{"compound": "Sc₄Pb₂N", "space_group": "I4/mmm", "method": "r2SCAN", "interband part of Im ε(ω) at a photon energy of 0.5 eV": 21, "interband part of Im ε(ω) at a photon energy of 0.75 eV": 22, "interband part of Im ε(ω) at a photon energy of 1 eV": 16, "interband part of Im ε(ω) at a photon energy of 1.25 eV": 17, "interband part of Im ε(ω) at a photon energy of 1.5 eV": 18, "interband part of Im ε(ω) at a photon energy of 2 eV": 20}